Calculated properties

Sc2V2AsP3O16 (#8), opposite spins on successive (001) layers by r²SCAN0 → calculated VBM–CBM gap 4.7 eV
Sc2LiAgTe4 (#46) by HSE06 → calculated VBM–CBM gap 1.1 eV
Cu7Ag (#225), lattice parameters set to Pd7Ag values by LAK → calculated VBM–CBM gap 0.0 eV
HfNb3C3Si (R3m) by LDA → calculated VBM–CBM gap 0.0 eV
Sr2MgHg3 (Cm) by GAM → calculated VBM–CBM gap 0.0 eV
RbMgBiCl6 (#149), under 1.5 GPa by r²SCAN0 → calculated VBM–CBM gap 6.0 eV
C2Cl16Si6 (#2) by HSE06+D3 → calculated VBM–CBM gap 6.0 eV
LaMn2SiN (#63), uniaxially strained by -1.5% along [100] by r²SCAN (remark: doubtful: the gap is so narrow that the bands may be crossed or inverted) → calculated VBM–CBM gap 0.1 eV